At the r2SCAN ΔSCF on HSE06 geometries level, an O atom (bonded to 3 La at 2.25 to 2.35 Å; 3.8 Å from the defect's centre; 6.1 Å into the amorphous La2O3 from the interface) at an O vacancy (charge 0; 3.5 Å into the amorphous La2O3 from the interface) in a stack of amorphous La2O3 on amorphous HfO2 (remark: atoms' shifts narrowly missed their lab check; one small model of the interface; includes a wider rearrangement of the stack; atoms move off their sites; the atoms were relaxed in a higher electronic state) shows a ΔEB(O 1s) relative to the same atom in the defect-free system of 0.05 eV.
At the HSE06 ΔSCF on r2SCAN geometries level, an O atom (neighbours Ga at 1.85 Å (which has 5 O), In at 2.05 Å (5 O), In at 2.12 Å (5 O); 2.39 Å from the defect) at an O vacancy (charge +2; the missing O was bonded to 3 In and 1 Ga; nearest metals In at 2.2 Å, Ga at 2.2 Å, In at 2.3 Å, In at 2.5 Å and In at 3.3 Å) in amorphous In-Ga oxide (In:Ga = 3:1) (remark: not checked against measurements; a learned potential made the glass; the structure isn't a minimum in HSE06; without the cell's charged background, about 0.2 eV higher per unit of positive charge) shows an O 1s XPS binding energy shift vs. the mean over O atoms in the defect-free film of 0.49 eV.
At the r2SCAN ΔSCF level, an O atom (neighbours Zn at 2.02 Å (which has 5 O), Zn at 2.05 Å (5 O), In at 2.23 Å (5 O), In at 2.31 Å (6 O); 2.51 Å from the defect) at an O vacancy with one H 2.0 Å away (charge -1; as H on metal; the missing O was bonded to 3 In and 1 Zn; the metals nearest to the vacant site are Zn at 1.5 Å, In at 2.0 Å, In at 2.3 Å, In at 2.8 Å and In at 3.0 Å) in amorphous In-Zn mixed oxide with a molar In-to-Zn ratio of 1:1 (remark: not checked against measurements; a learned potential made the glass; it may ionize in a larger cell; metals trap two of the electrons, and in HSE06 such forms are almost never as stable as charge +1; without the cell's charged background, about 0.2 eV higher per unit of positive charge) shows an O 1s XPS binding energy shift vs. the mean over O atoms in the defect-free film of -1.07 eV.
According to r2SCAN ΔSCF on r2SCAN+rVV10 geometries, an O atom (in C10H28GeO2SbSi2; bonded to C and Ge; accepting an H bond from O; one of 2 alike) of the adsorbed product of the step O-Ge(OEt)3* + Sb(SiMe3)3 → O-Ge(OEt)2(Sb(SiMe3)2)* + SiMe3(OEt) (earlier: Ge(OEt)4 binds at O-H and loses OEt as EtOH) on low-cristobalite SiO2 (101) facet terminated by single silanols at 4.9/nm² (adsorbate coverage of 0.61 per nm²) (remark: not checked against measurements; the product may have lower forms; less sure, as electrons probably drifted into a level that the hole pulls down) has a core-level O 1s binding-energy shift (relative to O bonded to C and Ge in gaseous Ge(OEt)4) of 0.10 eV and a final-state (screening) part of the O 1s shift (relative to O bonded to C and Ge in gaseous Ge(OEt)4) of -0.93 eV.
At the r2SCAN ΔSCF level, an O atom (of a hydroxyl; neighbours Ga at 2.07 Å (which has 5 O), In at 2.12 Å (4 O); H at 0.979 Å; 0.98 Å from the defect) at interstitial H (charge +1; as a hydroxyl; nearest metals Ga at 2.5 Å, In at 2.6 Å, In at 2.7 Å, Ga at 2.9 Å and Zn at 3.0 Å) in amorphous phase of In-Ga-Zn-O with 1:1:2 cation stoichiometry (remark: a learned potential made the glass; without the cell's charged background, about 0.2 eV higher per unit of positive charge) shows an O 1s XPS binding energy shift vs. the mean over O atoms in the defect-free film of 1.49 eV.
According to HSE06 ΔSCF on r2SCAN+rVV10 geometries, an O atom (bonded to C and Hf; O-C 1.42 Å, O-Hf 1.94 Å) of intact adsorbed Hf(OtBu)4 on amorphous Al2O3 with 7.2 OH groups/nm² (adsorbate coverage of 0.45 per nm²) (remark: not checked against measurements; one small patch, and a learned potential made the glass; the surface is metastable, as it has a lower form; partly dissociated, with a bond stretched by over 18%; a bond of the surface opens) has a core-level O 1s binding-energy shift (relative to O bonded to C and Hf in gaseous Hf(OtBu)4) of -0.23 eV.
According to r2SCAN ΔSCF on r2SCAN+rVV10 geometries, a surface O atom (bonded to 3 La, and to Si of the adsorbate; 0.5 Å above the adsorbate-free surface's top heavy atom) beside reacted SiH2Cl2 (split into ClH2Si (on La and O) and Cl (on La)) on unfunctionalized (0001) face of hexagonal La2O3 (adsorbate coverage of 0.83 per nm²) (remark: its lab check passed, but had no case like this; the substrate's O line converged slowly; other products may be lower; a little less sure, as it converged slowly) has a ΔEB(O 1s) relative to the substrate line of 2.37 eV and a final-state term of ΔEB(O 1s) relative to the substrate peak of 0.94 eV.
According to PBEsol ΔSCF on r2SCAN+rVV10 geometries, an O atom (bonded to C, and to Ti of the surface; accepting an H bond from O) of intact adsorbed hexafluoroacetylacetone (enol) on TiN(111), with a full layer of NH in the places of the next N (coverage 1.08 per nm²) (remark: not checked against measurements; an idealized termination; a bond of the surface opens) has a core-level O 1s binding-energy shift (relative to O bonded to C in gaseous Hhfac, after adding the adsorbate-free surface's work function) of -4.73 eV.
According to LAK ΔSCF on r2SCAN geometries, an O atom (of a hydroxyl; neighbours In at 2.23 Å (which has 5 O), In at 2.31 Å (5 O), In at 2.38 Å (5 O); H at 0.980 Å; 0.98 Å from the defect) at interstitial H (charge +1; as a hydroxyl; nearest metals In at 2.6 Å, In at 2.7 Å, In at 2.8 Å, In at 2.9 Å and In at 2.9 Å) in amorphous form of In2O3 (remark: a learned potential made the glass; without the cell's charged background, about 0.2 eV higher per unit of positive charge) has an O 1s XPS binding energy shift vs. the mean over O atoms in the defect-free film of 1.74 eV.
According to LAK ΔSCF on r2SCAN geometries, an O atom (neighbours Ga at 1.98 Å (which has 4 O), Zn at 1.99 Å (4 O), Zn at 2.01 Å (4 O), Zn at 2.01 Å (4 O); 2.51 Å from the defect) at interstitial H (charge -1; as H on metal; nearest metals Zn at 1.7 Å, Ga at 1.8 Å, Zn at 2.2 Å, Zn at 3.0 Å and Zn at 3.1 Å) in amorphous Ga-Zn mixed oxide with a molar Ga-to-Zn ratio of 1:5 (remark: not checked against measurements; a learned potential made the glass; usually not the lowest form at this charge; without the cell's charged background, about 0.2 eV higher per unit of positive charge) has an O 1s XPS binding energy shift vs. the mean over O atoms in the defect-free film of 0.13 eV.
At the HSE06 ΔSCF on r2SCAN geometries level, an O atom (neighbours Ga at 1.85 Å (which has 5 O), Ga at 1.90 Å (6 O), Ga at 1.95 Å (5 O); 3.39 Å from the defect) at an O vacancy holding one H (charge +1; as H on metal; the missing O was bonded to 1 In and 2 Ga; nearest metals Ga at 1.9 Å, In at 2.3 Å, Ga at 2.8 Å, In at 3.5 Å and In at 3.6 Å) in amorphous In-Ga mixed oxide with a molar In-to-Ga ratio of 1:1 (remark: not checked against measurements; a learned potential made the glass; without the cell's charged background, about 0.2 eV higher per unit of positive charge) shows an O 1s XPS binding energy shift vs. the mean over O atoms in the defect-free film of -0.59 eV.
According to r2SCAN ΔSCF on HSE06 geometries, an O atom (bonded to 2 Si at 1.60 to 1.61 Å with an angle of 162°; 4.4 Å from the defect's centre; 1.8 Å into the amorphous SiO2 from the interface) at a Si dangling bond (backed by three Si, a centre of the Pb family) (charge +1; 1.5 Å into the Si from the interface) in a stack of SiO2/Si(111) (model 2) (remark: atoms' shifts narrowly missed their lab check; one small model of the interface) has a ΔEB(O 1s) relative to the same atom in the defect-free system of 0.33 eV.
At the HSE06 ΔSCF on r2SCAN geometries level, an O atom (neighbours Ga at 1.99 Å (which has 4 O), In at 2.16 Å (5 O), In at 2.20 Å (5 O), In at 2.28 Å (4 O); 3.99 Å from the defect) at an O vacancy (charge 0; the missing O was bonded to 3 In; nearest metals In at 1.7 Å, In at 2.0 Å, In at 2.2 Å, In at 3.2 Å and In at 3.3 Å) in amorphous In-Ga mixed oxide with a molar In-to-Ga ratio of 2:1 (remark: not checked against measurements; a learned potential made the glass) shows an O 1s XPS binding energy shift vs. the mean over O atoms in the defect-free film of 0.54 eV.
At the LAK ΔSCF on r2SCAN geometries level, a hydroxyl's O at an O vacancy holding two H (charge +2) in amorphous In-Ga mixed oxide with a molar In-to-Ga ratio of 1:5 (remark: a learned potential made the glass; without the cell's charged background, about 0.2 eV higher per unit of positive charge; some sites include a lasting rearrangement of the glass) shows a mean O 1s core-level binding-energy shift over 9 sites (relative to the O mean in the defect-free film) of 1.59 eV, a shift in O 1s core-electron binding energy (ΔCEBE) from the O average of the film without defects, minimum of 9 sites of 0.91 eV and a XPS binding-energy shift of O 1s from the oxygen average in the defect-free film (highest value among 9 sites) of 2.16 eV.
According to LAK ΔSCF on r2SCAN geometries, an O atom (neighbours Zn at 1.91 Å (which has 4 O), Zn at 1.96 Å (3 O), Zn at 2.03 Å (4 O), In at 2.16 Å (5 O); 2.51 Å from the defect) at an O vacancy (charge 0; the missing O was bonded to 1 In and 3 Zn; nearest metals Zn at 1.7 Å, Zn at 1.7 Å, Zn at 1.7 Å, In at 2.5 Å and In at 3.4 Å) in amorphous In-Zn mixed oxide with a molar In-to-Zn ratio of 1:5 (remark: not checked against measurements; a learned potential made the glass) has an O 1s XPS binding energy shift vs. the mean over O atoms in the defect-free film of -0.06 eV.
According to HSE06 ΔSCF on r2SCAN geometries, an O atom (neighbours Ga at 1.88 Å (which has 4 O), Ga at 1.93 Å (4 O), In at 2.13 Å (6 O); 1.45 Å from the defect) at an O vacancy (charge +2; the missing O was bonded to 1 In and 2 Ga; nearest metals Ga at 1.7 Å, In at 2.3 Å, Ga at 2.9 Å, Ga at 3.0 Å and In at 3.5 Å) in amorphous phase of In-Ga-Zn-O with 3:2:1 cation stoichiometry (remark: not checked against measurements; a learned potential made the glass; without the cell's charged background, about 0.2 eV higher per unit of positive charge) has an O 1s XPS binding energy shift vs. the mean over O atoms in the defect-free film of 0.75 eV.